Calculated properties

## [Pd(C2H4NO2)(H2O)2]+ (solvent: water), square planar, singlet, ligand bound by 1 amine N and 1 carboxyl O; ligand, in any protonation state: glycinate
B3LYP-D4/C-PCM with 12 explicit outer waters results
avg. d(Pd–O_carboxyl): 1.986 Å
average bond distance between Pd and the amine N of the ligand: 2.019 Å
average palladium–water bond length: 2.071 Å
number of solute–H···OH₂ hydrogen bonds to the outer waters: 5
number of hydrogen bonds donated to the solute by outer-shell water molecules: 3